Simulation summary

tetragonal SrNbO₃ (P4/mbm, tetragonal) (+1.6% uniaxial strain along [001], other dimensions held) was studied in optB88-vdW, where its density of states within about 0.2 eV of the Fermi energy equals 0.257 states/eV per atom.
tetragonal MnFeCo₃Ni₃ (P4mm, tetragonal) was studied in PBE, where its density of states within about 0.2 eV of the Fermi energy equals 1.022 states/eV per atom, its spin polarisation of the electronic states near the Fermi level equals -26.55 % and its largest on-site spin moment equals 3.000 μ_B.
tetragonal WNbCo₆ (P4/mmm, tetragonal) (+3.6% biaxial strain in the (001) plane, other dimensions held) was studied in LDA, where its density of states within about 0.2 eV of the Fermi energy equals 1.122 states/eV per atom.
rhombohedral MgSnAs₂ (R3m, rhombohedral) was studied in PBE (remark: doubtful), where its density of states within about 0.2 eV of the Fermi energy equals 0.065 states/eV per atom.
When SrRuO3 (perovskite, Pnma) is measured, the ordered moment is 1.4 μB (for Ru, neutron diffraction). Within WC, cubic SrRuO3 (Pm-3m) is found to have a density of states within about 0.2 eV of the Fermi energy of 0.554 states/eV per atom, a spin polarisation of the electronic states near the Fermi level of 6.07 % and a largest on-site spin moment of 1.007 μ_B.
Within PBEsol, ZrWSe2Te2 (P2/m) is found to have a density of states within about 0.2 eV of the Fermi energy of 0.621 states/eV per atom, a Voigt–Reuss–Hill shear modulus of 25.05 GPa and a Young's modulus (Voigt–Reuss–Hill average) of 60.58 GPa.
Within PBE, cubic Ru₃Pt (Pm-3m, cubic) (on the lattice of Fe3Pt) is found to have a density of states within about 0.2 eV of the Fermi energy of 0.850 states/eV per atom and an avg. Fermi velocity vF of 6.818 10⁵ m/s.
Within PBEsol, tetragonal LaAuAl₃ (I4mm, tetragonal) is found to have a density of states within about 0.2 eV of the Fermi energy of 0.255 states/eV per atom.
Within PBE, trigonal Ba₂ZrTiSe₆ (P-3m1, trigonal) (at 1.5 GPa) is found to have a density of states within about 0.2 eV of the Fermi energy of 0.310 states/eV per atom.
Within PBE, rhombohedral Ti₄NbN₅ (R-3m, rhombohedral) (+1.5% uniaxial strain along [11-20], other dimensions held) is found to have a density of states within about 0.2 eV of the Fermi energy of 0.426 states/eV per atom, an E_strain of 3.412 meV/atom and an axial stress under uniaxial loading (tensile positive) of 7.231 GPa.
Within PBEsol, rhombohedral ordered Sn₀.₁₂₅Si₀.₃₇₅Ge₀.₅ (R3m, rhombohedral) (-2.25% biaxial strain in the (0001) plane) is found to have a density of states within about 0.2 eV of the Fermi energy of 0.103 states/eV per atom.
tetragonal TaVS₅ (I4mm, tetragonal) was studied in PBEsol, where its density of states within about 0.2 eV of the Fermi energy equals 0.600 states/eV per atom.
Within PBEsol, MoSi2-type Hf2Cu (I4/mmm) is found to have a density of states within about 0.2 eV of the Fermi energy of 0.498 states/eV per atom, an avg. Fermi velocity vF of 4.200 10⁵ m/s, a direction-averaged Drude plasma frequency of 3.745 eV, an in-plane Drude plasma frequency of 3.934 eV, a c-axis Drude plasma frequency of 3.334 eV and a ρ0λ averaged over transport directions of 16.93 10⁻¹⁶ Ω m².
monoclinic Au₇Zn (P2/m, monoclinic) (+1.5% uniaxial strain along [010]) was studied in PBEsol, where its density of states within about 0.2 eV of the Fermi energy equals 0.300 states/eV per atom, its E_strain equals 1.055 meV/atom and its axial stress under uniaxial loading (tensile positive) equals 0.965 GPa.
tetragonal RhCuAl₄ (I422, tetragonal) (+2% uniaxial strain along [001]) was studied in BLYP (remark: doubtful: the k-mesh, or the interpolation on it, may be too coarse), where its density of states within about 0.2 eV of the Fermi energy equals 0.396 states/eV per atom.
Within r2SCAN, trigonal Ta₂CN (P3m1, trigonal) (-3% biaxial strain in the (0001) plane) is found to have a density of states within about 0.2 eV of the Fermi energy of 0.506 states/eV per atom, an avg. Fermi velocity vF of 3.955 10⁵ m/s, an E_strain of 24.36 meV/atom and an average in-plane stress (tensile positive) of -10.14 GPa.
Within AM05, Ti3NiSi4 (Pmm2) (at 4 GPa) is found to have a density of states within about 0.2 eV of the Fermi energy of 0.567 states/eV per atom.
NiAs-type NbS (P63/mmc) was studied in PBEsol (remark: doubtful: the cell may not be fully relaxed), where its density of states within about 0.2 eV of the Fermi energy equals 1.330 states/eV per atom, its avg. Fermi velocity vF equals 2.699 10⁵ m/s and its total energy with respect to the P-6m2 structure equals 369.5 meV/atom.
Within PBEsol, tetragonal ordered W₀.₅Mo₀.₅O₃ (P4/mmm, tetragonal) (remark: doubtful) is found to have a density of states within about 0.2 eV of the Fermi energy of 0.101 states/eV per atom.
orthorhombic ordered PtGe₀.₅Si₀.₅ (Pmn2₁, orthorhombic) (at 20 GPa) was studied in TPSS, where its density of states within about 0.2 eV of the Fermi energy equals 0.215 states/eV per atom.
Within PBEsol, monoclinic ScBi₂FeO₆ (C2/m, monoclinic) is found to have a density of states within about 0.2 eV of the Fermi energy of 0.448 states/eV per atom, a spin polarisation of the electronic states near the Fermi level of -77.73 % and a largest on-site spin moment of 2.521 μ_B.
CoNi2Sn6 (I4/mmm) (-2.4% biaxial strain in the (001) plane) was studied in LDA, where its density of states within about 0.2 eV of the Fermi energy equals 0.364 states/eV per atom, its E_strain equals 14.02 meV/atom and its average in-plane stress (tensile positive) equals -5.114 GPa.
Within revPBE, cubic TaMo₃ (Pm-3n, cubic) is found to have a density of states within about 0.2 eV of the Fermi energy of 0.901 states/eV per atom.
Within PBE, full-Heusler MnCo₂Si is found to have a density of states within about 0.2 eV of the Fermi energy of 0.308 states/eV per atom, an avg. Fermi velocity vF of 5.132 10⁵ m/s, a spin polarisation of the electronic states near the Fermi level of 99.80 %, a Voigt–Reuss–Hill shear modulus of 109.7 GPa, a Young's modulus (Voigt–Reuss–Hill average) of 282.3 GPa and an elastic constant C11 of 317.4 GPa.